Task: estimate the harmonic transition-state theory on RPBE//rev-vdW-DF2 result for HCOOH* dissociation to CHOH* and O* on the Ir(111) surface at a Cp precoverage of 1.9 nm⁻² (cell cross-section 1.61 nm^2) (remark: the layer has a lower arrangement that the search missed; the reactant is unbound in this method, so this means little).
Answer: log10 of the forward rate constant in s⁻¹ at 200 °C 1.4, log10 of the forward rate constant in s⁻¹ at 300 °C 3.3 and log10 of the forward rate constant in s⁻¹ at 400 °C 4.5

Task: estimate the RPBE+D4 result for diffusion of carbon in bulk ruthenium (remark: the same calculation in r2SCAN missed its lab check).
Answer: activation energy for diffusion (including any defect formation energy) 1.50 eV